a Si dangling bond (backed by two N and one O) with P in place of the Si near the interface of SiO2 on Si3N4 (a-Si<sub>3</sub>N<sub>4</sub> side of interface 2, d = 0.7 Å) was studied in DFT-HSE06 (remark: one site in one model; the glass itself may hold the carrier; this method missed its lab check), where its transition level above valence band of amorphous Si3N4 (+1/0) equals 0.42 eV and its transition level above valence band of amorphous Si3N4 (-1/-2) equals 3.71 eV.